Computed values

formula & space group & case & method & remark & result \\
\hline
non-crystalline In-Zn oxide of metal composition In:Zn = 1:1 & - & O atom (neighbours Zn at 2.10 Å (which has 4 O), In at 2.19 Å (5 O), Zn at 2.21 Å (5 O), In at 2.30 Å (6 O); 2.35 Å from the defect) at an O vacancy (charge +2; the missing O was bonded to 2 In and 2 Zn; nearest metals Zn at 2.1 Å, In at 2.3 Å, Zn at 2.5 Å, In at 3.0 Å and In at 3.6 Å) & LAK with a full core hole on r2SCAN geometries & such values missed their lab check; a learned potential made the glass; includes a lasting rearrangement of the glass & O K-edge NEXAFS onset shift referenced to the same atom without the defect -0.23 eV; O K-edge absorption centroid shift relative to the same atom without the defect -0.44 eV \\
zircon-type ZrSiO$_4$ & - & Ba-for-Si substitution ($\mathrm{Ba_{Si}}$), best-case growth conditions for incorporation, μ_Ba = -5.82 eV and μ_Si = -7.11 eV with the elemental standard states as zero & r2SCAN with HSE06 band edges & not converged with the cell's size; not checked against measurements & E$_f$(q = +3, E$_F$ = E$_{VBM}$) 4.93 eV; E$_f$(q = +2, E$_F$ = E$_{VBM}$) 5.89 eV; E$_f$(q = +1, E$_F$ = E$_{VBM}$) 6.79 eV; E$_f$(q = 0, E$_F$ = E$_{VBM}$) 8.23 eV; E$_f$(q = -2, E$_F$ = E$_{VBM}$) 13.96 eV; midgap formation energy 7.52 eV \\
monoclinic HfO$_2$ & - & pair made of interstitial Li and an Y-for-Hf substitution ($\mathrm{Li_{i}}$–$\mathrm{Y_{Hf}}$), charge 0, atom: Y with 7 O at 2.16 to 2.38 Å, part of the defect & HSE06 ΔSCF on r2SCAN geometries & such values missed their lab check, which had only other elements & Y 3d core-level shift with respect to Y_Hf in the -1 charge state 0.33 eV \\
the reaction Ir(CH2CHCH2)(CO)* → Ir(CH2CHCH2)* + CO* on Ir(100) & - & - & rev-vdW-DF2 & - & Ir-C separation at the saddle point for the dissociating bond 2.53 angstrom; magnitude of the imaginary frequency at the transition state in the rigid-slab approximation 99 cm^-1; q$_{ads}$(TS), net Bader charge 0.02 e; E$_{ZPE}$(TS) − E$_{ZPE}$(IS) 0.05 eV \\
4H-SiC & - & pair made of a Ti-for-Si substitution and a F-for-C substitution ($\mathrm{Ti_{Si}}$–$\mathrm{F_{C}}$), 4H polytype, charge 0, spin 1/2, on the hexagonal site of Si and the quasi-cubic site of C, about Cs symmetry, nucleus: Si with 4 C at 1.88 to 1.90 Å, 5.21 Å from the atom with the most spin, mean of 2 alike & PBEsol on HSE06 geometries & - & ∫(ρ↑ − ρ↓) dV over the atom's Voronoi cell 0.014 electrons \\
Ti3SiC2 & P63/mmc & Ga migration by the vacancy mechanism, on Si's site, paired with a vacancy of Si & optB86b-vdW on r2SCAN geometries & not checked against measurements; activation energies built on it missed their lab check & migration barrier within the (001) plane 0.88 eV; maximum saddle-point energy of the dopant-moving jumps, with the lowest dopant–vacancy pair as zero 0.88 eV \\
Ta substituting for one Si atom at a depth of 2.3 Å in Mo/Si-terminated tetragonal MoSi$_2$(110) & - & - & r2SCAN+rVV10 on rescaled rev-vdW-DF2 geometries & the same calculation in rev-vdW-DF2 missed its lab check on pure metals & substitutional energy of Ta at the Si site (μ_Ta and μ_Si from the pure solids) 1.85 eV; E$_{seg}$ (vs. equivalent site 4.5 Å deep, negative when this site is preferred) -0.42 eV \\
F adatom on Si-precovered (10.1 per nm²), Si-terminated PtSi(011) (axes b < a < c) & - & lateral cell area: 1.58 nm² & rev-vdW-DF2 & this method missed its lab check on clean surfaces & E$_{ads}$ (negative if bound) -5.56 eV; shift in adsorption energy vs. the clean surface (positive if weaker) 0.13 eV \\
InN (10-10) surface, otherwise clean & - & reaction Ga(CH3)2* + H* → GaCH3* + CH4(g) (elimination from an adsorbed fragment; the group's CH3 leaves with the other site's H) at two bonded surface atoms (In-H and N-Ga(CH3)2), lateral cell area of 1.61 nm² & transition-state theory on rev-vdW-DF2//r2SCAN+rVV10 & not checked against measurements; a carrier lies partly on the slab's underside; the surface rearranged as it relaxed & log10 of the rate coefficient for crossing the barrier, in s⁻¹, at 400 °C 1.3; log10 of the rate coefficient for crossing the barrier, in s⁻¹, at 550 °C 3.4; log10 of the rate coefficient for crossing the barrier, in s⁻¹, at 700 °C 4.9 \\
gas-phase abstraction Ru(cymene)(tmm) + F → Ru(cyclo[C(C(CH3)2)CHCHC(CH3)CHCH])(tmm) + HF & - & cymene: p-cymene, tmm: trimethylenemethane & ωB97M-V//ωB97X-D3(BJ) & - & Eckart tunneling coefficient of the highest-lying transition state at 100 °C 1; Eckart tunneling coefficient of the highest-lying transition state at 200 °C 1; Eckart tunneling coefficient of the highest-lying transition state at 300 °C 1; Eckart tunneling coefficient of the highest-lying transition state at 400 °C 1 \\
an O vacancy near the interface of GeO2 on Ge(001) & - & 0.4 Å into the amorphous GeO2 from interface 1, at a site bonded to 2 Ge & TASK & one site in one model; not converged with the cell's size; the same calculation in HSE06 missed its lab check & effective correlation energy U for defect charge q = +1 -0.21 eV \\
interstitial C near the a-Al$_2$O$_3$/a-InGaZn$_4$O$_7$ interface & - & 1.8 Å from interface 1 on the a-InGaZn$_4$O$_7$ side, q = +4: 3 O neighbours, q = 0: 1 O + 2 Zn neighbours & r2SCAN meta-GGA & one site in one model; one charge is only metastable; the glass itself may hold the carrier; a lower electronic state wasn't relaxed; the same calculation in HSE06 missed its lab check & E$_t$ − E$_v$ (+1/0), a-InGaZn$_4$O$_7$ 1.92 eV \\
Zn2SnO4 (P4122) with Ga on 6.25% of the Zn sites (1.5×10²¹ cm⁻³) & - & periodic array of neutral dopants, site beside 6 O, at the undoped r2SCAN lattice, site symmetry 2, no spin-orbit coupling & TASK on r2SCAN geometries & not checked against measurements; another form is close in energy, and other methods may prefer it & ratio of free-electron concentration to dopant concentration 1 \\
vapor-phase conversion of AlH(CH$_3$)$_2$ to Al(N(CH$_3$)$_2$)(CH$_3$)$_2$ by protonolysis with HN(CH$_3$)$_2$ (byproduct H$_2$) & - & - & transition-state theory with Eckart tunneling on ωB97M-V//ωB97X-D3(BJ) & this method missed its lab check on rates & log10(k$_∞$/k$_{coll}$) at 100 °C -5.5; log10(k$_∞$/k$_{coll}$) at 200 °C -5.5; log10(k$_∞$/k$_{coll}$) at 300 °C -5.5; log10(k$_∞$/k$_{coll}$) at 400 °C -5.4 \\
the aqueous oxidation of the Ge-Ge bond of Ge(GeH3)(OH)F-GeH3 (a cluster model of germanium) by peracetic acid & - & 3 further explicit waters, etchant at 1 mol/L, multistep oxidation & PBE0-D3(BJ)/SMD//B3LYP-D4 & this method missed its lab check; B3LYP-D4 and ωB97M-V disagree, so the saddle may be misplaced; ωB97M-V's barriers for Ge and SiGe are far above those from measured etch rates & effective activation Gibbs energy at 25 °C (maximum rise above the lowest preceding minimum, reactants included) 85.5 kJ mol⁻¹; per-bond log10 TST rate (rate in s⁻¹) for 1 M etchant at T = 25 °C -2.2 \\
Ru(10-10) with 4.4×10¹⁴ F/cm² on its terrace & - & etch step *RuF2 + *F → RuF3(g) (the Ru is an adatom, and takes F from the terrace), A = 0.92 nm² per surface cell & rev-vdW-DF2//r2SCAN+rVV10 & not checked against measurements; its electronic state is in doubt; r2SCAN+rVV10's magnetism here may be an artefact; the open-shell product is less sure & overall energy barrier, desorption included (largest energy rise from any state to any later state) 4.79 eV \\